| crystal | system | method | remark | ε(-3/-4) − E$_{VBM}$, 4H-SiC [eV] | -3/-4 transition level below the CBM of 4H-SiC [eV] | -3/-4 trap level above the valence band edge of amorphous SiO$_2$ [eV] | thermodynamic transition level (-3/-4), energy below the conduction band minimum of amorphous SiO$_2$ [eV] |
|---|---|---|---|---|---|---|---|
| Si vacancy (V_Si) near the SiO$_2$/4H-SiC(1$\bar{1}$00) interface | 1.1 Å from interface 2 inside the 4H-SiC, coordinated by 3 C and 1 O | HSE06 hybrid DFT | one site in one model; one charge is only metastable; includes a wider rearrangement of the stack; its rebonding leaves an atom further out short of a bond; not converged with the cell's size; this method missed its lab check | 3.88 | -0.75 | 6.38 | 1.09 |